First-principles data

| compound | symmetry | functional | V/N [Å3/atom] |
|---|---|---|---|
| PtPd2Au | P4/mmm | HSEsol | 15.1 |
| intermetallic MgScRuCu | #216 | HSE12s | 15.8 |
| Cs3KAu2P2 (cesium potassium gold phosphide) | #6 | DFT (PBEsol) | 32.1 |
| MgZnTe2 (magnesium zinc telluride) | #115 | MACE-MPA-0 (machine-learned potential) | 32.1 |